According to DFT-r2SCAN, a Ca_In center in CuAl2-type In2Ag (on 1 of 16 sublattice sites) (remark: doubtful: the k-mesh, or the interpolation on it, may be too coarse) has a lattice constant a of 6.872 Å and a lattice constant c of 5.760 Å. According to DFT-HSE06, the (110) surface of MnNi3Ga (space group C2/c) (7.8 Å film) (remark: doubtful: it includes the strain energy of another functional's geometry) has a surface energy of 1.72 J/m². At the DFT-PBEsol level, a Fe_W center in Al5W (space group P6322) (on 1 of 6 sublattice sites) shows a density of states within about 0.4 eV of the Fermi level of 0.246 states/eV per atom. At the WC level, the (100) In5AsSb4 surface (space group I-4) (film thickness 5.1 Å) (remark: doubtful: it includes the strain energy of another functional's geometry) shows a surface energy of 0.69 J/m². According to DFT-HSE06, the (11-20) NbHf3C2Si2 surface (space group P3m1) (film thickness 8.0 Å) has a density of states within about 0.2 eV of the Fermi level of 0.271 states/eV per atom. At the OFR2 level, a Pd_Al center in vanadium aluminium carbide MAX phase (space group P63/mmc) (on 1 of 8 sublattice sites) shows a density of states within about 0.4 eV of the Fermi level of 0.603 states/eV per atom. According to MACE-MPA-0 (machine-learned potential), the (001) FeRbS2 surface (space group C2/c) (film thickness 4.8 Å) has a surface energy of 0.52 J/m². At the HSE06+D3(BJ) level, tin ditelluride (space group P63mc) shows a density of states within about 0.4 eV of the Fermi level of 0.297 states/eV per atom. At the DFT-r2SCAN level, a neutral H vacancy in CsRbHOCl (space group Cm) (30-atom cell) shows a mean outward shift of the defect site's first shell of neighbours of 0.242 Å and a largest shift of a host atom of 0.247 Å. At the DFT-PBEsol level, a neutral V_In center in Ga2In3Ba3 (space group P63/mmc) (32-atom cell, chemical potentials of the pure elements) shows a formation energy of 1.56 eV. At the DFT-HSE06 level, a Si_Ge center in Cu4Mn3Ge2 (space group P-62m) (on 1 of 6 sublattice sites) shows a density of states within about 0.4 eV of the Fermi level of 0.232 states/eV per atom, a spin polarisation near the Fermi level of -9.24 %, a net spin moment of the cell of 32.99 μB and a largest spin moment on one atom of 3.896 μB. At the DFT-r2SCAN level, the (110) zinc carbodiimide surface (space group I-42d) (film thickness 15.5 Å) shows a surface energy of 0.42 J/m². At the r2SCAN+SOC level, the (100) MgBaAsF surface (space group P4/nmm) (film thickness 10.9 Å) shows a theoretical smallest direct gap of 1.713 eV. At the TM level, the (010) RuNbP surface (space group Pnma) (film thickness 3.7 Å) (remark: doubtful: it includes the strain energy of another functional's geometry) shows a surface energy of 2.82 J/m². At the DFT-PBEsol level, the (110) monoclinic tungsten diphosphide surface (film thickness 8.7 Å) shows a surface energy of 1.60 J/m². According to SevenNet-0 (machine-learned potential), Ir substituting for Ga in SC16 GaAs (space group Pa-3) (1 in 16) has a substitution energy of 0.59 eV. At the PET-MAD-S 1.6+D3(BJ) (machine-learned potential) level, a neutral F_i center in TiZr2S2Se4 (space group P3m1) (36-atom cell, chemical potentials of the pure elements) shows a formation energy of -2.03 eV. At the DFT-HSE06 level, silver(II) sulphate (space group I-4) (remark: doubtful: it includes the strain energy of another functional's geometry) shows a formation energy of -0.83 eV per atom. At the r2SCAN50+SOC level, Ti2Cd2TlCs3O8 (space group P-4) (remark: doubtful: it includes the strain energy of another functional's geometry) shows an energy of mixing from Cs2CdTiO4 and Tl2CdTiO4 in the I-4 structure of 2.392 meV/atom. At the DFT-r2SCAN level, a neutral In-on-Ga antisite (site 3 of 3) in In2Ga3N5 (space group Cm) (30-atom cell) shows a mean outward shift of the defect site's first shell of neighbours of 0.153 Å and a largest shift of a host atom of 0.173 Å. At the DFT-r2SCAN level, a neutral Li interstitial in Cs3H2F (space group P-3m1) (24-atom cell, from the pure elements) shows a formation energy of 1.06 eV. According to r2SCAN+rVV10, the (110) surface of CaZn (space group Pm-3m) (20.4 Å film) has a density of states within about 0.2 eV of the Fermi level of 0.665 states/eV per atom. According to DFT-PBEsol, a neutral V_Mg center (site 4 of 5) in InAgMg14 (space group P4/mmm) (32-atom cell, chemical potentials of the pure elements) (remark: doubtful) has a formation energy of 0.97 eV. At the HSEsol level, the (110) Sn5Te6 surface (space group C2/m) (film thickness 12.4 Å) shows a density of states within about 0.2 eV of the Fermi level of 0.383 states/eV per atom.